First-principles data

Task: estimate the ωB97X-D3(BJ) result for gaseous MoEtCl4 (name: tetrachloro(ethyl)molybdenum).
Answer: largest Cl-Mo-Cl angle 163 degrees

Q: What does r2SCAN+rVV10 give for HfCl4 adsorbed on a full inhibitor layer of (dimethylamino)dimethyl(octyl)silane (bound by SiMe2(nOct)(NMe2) → SiC11H26N* + CH3*; 1.3 per nm²), less one molecule per cell, on bare W(110) (1.48 nm² cell) (remark: not checked against measurements)?
A: The molecular adsorption energy (negative if bound) is -2.61 eV.